First-principles data

Task: estimate the HSE result for carbon incorporated on the arsenic sublattice adjacent to a gallium-on-arsenic antisite defect in ZB gallium monoarsenide (charge 0, spin 1/2, about Cs symmetry, nucleus: As with 4 Ga at 2.45 to 2.47 Å, 4.02 Å from the atom with the most spin, mean of 2 alike) (remark: probably depends on the cell's size; the isotropic part lacks core polarization; in a test radical the isotropic part was over 25% off the all-electron value).
Answer: ⁷⁵As A-tensor principal value closest to zero 6.99 MHz, arsenic-75 hyperfine tensor eigenvalue with the middle absolute value 9.34 MHz and principal HFCC A(⁷⁵As), greatest in magnitude 80.1 MHz